Calculated properties

At the r²SCAN with HSE06 band edges level, ScCu on a SiGe(110) substrate (remark: this method failed its lab check) shows a Schottky barrier Φn of 0.51 eV and a Schottky barrier Φp of 0.53 eV.
At the r²SCAN with HSE06 band edges level, NbGe2 on an InGaP2(110) substrate (remark: this method failed a lab check: a barrier's change between two contacts on one III–V crystal; this method failed a lab check: a barrier's change between two nitrides or other such compounds on Si or Ge) shows a Schottky barrier Φn of 0.79 eV and a Schottky barrier Φp of 0.95 eV.
At the r²SCAN with HSE06 band edges level, YH2 on an α-Ga2O3(0001) substrate (remark: this method failed its lab check) shows a Schottky barrier Φn of 0.17 eV and a Schottky barrier Φp of 4.46 eV.
At the r²SCAN with HSE06 band edges level, NbRh3 on a GaSb(001) substrate (remark: this method failed its lab check) shows a Schottky barrier Φn of 0.48 eV and a Schottky barrier Φp of 0.06 eV.
At the r²SCAN with HSE06 band edges level, Cd on a 3C-SiC(001) substrate (remark: this method failed its lab check) shows a Schottky barrier Φn of 0.43 eV and a Schottky barrier Φp of 1.79 eV.
According to r²SCAN with HSE06 band edges, Ag on InAs(110) (remark: this method failed a lab check: a barrier's change between two contacts on one III–V crystal; this method failed a lab check: a barrier's change between two nitrides or other such compounds on Si or Ge) has a Schottky barrier Φn of -0.31 eV and a Schottky barrier Φp of 0.55 eV.
According to r²SCAN with HSE06 band edges, MgRh on a SiGe(110) substrate (remark: this method failed its lab check) has a Schottky barrier Φn of 0.78 eV and a Schottky barrier Φp of 0.25 eV.
According to r²SCAN with HSE06 band edges, Mo on an α-Ga2O3(0001) substrate (remark: this method failed its lab check) has a Schottky barrier Φn of -0.17 eV and a Schottky barrier Φp of 4.80 eV.
At the r²SCAN+rVV10 with HSE06 band edges level, ZrTe3(10-1) on a CuAlSe2(110) substrate (remark: this method failed a lab check: a barrier's change between two metals on one substrate) shows a Schottky barrier Φn of 1.45 eV and a Schottky barrier Φp of 0.86 eV.
According to r²SCAN+rVV10 with HSE06 band edges, Ti2CCl2/monolayer GaTe (remark: this method failed a lab check: a barrier's change between two contacts, against spectra) has a Schottky barrier Φn of 0.911 eV and a Schottky barrier Φp of 1.212 eV.
According to r²SCAN+rVV10 with HSE06 band edges, YPt2(100) on a Sr2Sn(001) substrate (remark: this method failed a lab check: a barrier's change between two metals on one substrate) has a Schottky barrier Φn of 0.36 eV and a Schottky barrier Φp of 0.17 eV.
At the r²SCAN with HSE06 band edges level, Mo2B on a GaAs(001) substrate (remark: this method failed its lab check) shows a Schottky barrier Φn of 0.51 eV and a Schottky barrier Φp of 0.71 eV.
According to r²SCAN with HSE06 band edges, Co on a Si(001) substrate has a Schottky barrier Φn of 0.50 eV and a Schottky barrier Φp of 0.62 eV. Experimentally, Co on Si has a Schottky barrier for electrons of 0.81 eV (300 K, n-type; average where reported values spread).
According to r²SCAN with HSE06 band edges, Er3Si5 on a H-terminated diamond(110) substrate (remark: this method failed its lab check; 4f levels left out) has a Schottky barrier Φn of 4.17 eV and a Schottky barrier Φp of 1.13 eV.
At the r²SCAN+rVV10 with HSE06 band edges level, the interface between Rh(001) and Zr-terminated SrZrO3(101) shows a Schottky barrier Φn of 2.46 eV.
At the r²SCAN with HSE06 band edges level, MoSi2 on a Si(001) substrate, with H segregated at the interface (remark: this method failed its lab check) shows a Schottky barrier Φn of 0.65 eV and a Schottky barrier Φp of 0.47 eV.
According to r²SCAN with HSE06 band edges, MoNi3 on a ZnO(0001) substrate (remark: this method failed its lab check) has a Schottky barrier Φn of 0.12 eV and a Schottky barrier Φp of 2.37 eV.
According to r²SCAN with HSE06 band edges, ZrRh3 on 3C-SiC(001) (remark: this method failed its lab check) has a Schottky barrier Φn of 0.56 eV and a Schottky barrier Φp of 1.67 eV.
At the r²SCAN with HSE06 band edges level, Lu3Si5 on a Si(110) substrate, with Li segregated at the interface (remark: this method failed its lab check) shows a Schottky barrier Φn of 0.29 eV and a Schottky barrier Φp of 0.83 eV.
According to r²SCAN with HSE06 band edges, TaNi2Ga on ZnTe(001) (remark: this method failed its lab check) has a Schottky barrier Φn of 1.44 eV and a Schottky barrier Φp of 0.52 eV.
At the r²SCAN with HSE06 band edges level, Gd3Si5 on Si(110) (remark: this method failed its lab check; 4f levels left out) shows a Schottky barrier Φn of 0.42 eV and a Schottky barrier Φp of 0.70 eV.
According to r²SCAN+rVV10 with HSE06 band edges, PtGe2(101) on a CdZnTe2(001) [zincblende (100)] substrate (remark: this method failed a lab check: a barrier's change between two metals on one substrate) has a Schottky barrier Φn of 0.69 eV and a Schottky barrier Φp of 0.84 eV.
According to r²SCAN with HSE06 band edges, CuAl on an InGaAs2(110) substrate (remark: this method failed its lab check) has a Schottky barrier Φn of -0.07 eV and a Schottky barrier Φp of 0.59 eV.
At the r²SCAN+rVV10 with HSE06 band edges level, Pd(111) on a MgI2(0001) substrate (remark: this method failed a lab check: a barrier's change between two metals on one substrate) shows a Schottky barrier Φn of 1.40 eV and a Schottky barrier Φp of 2.73 eV.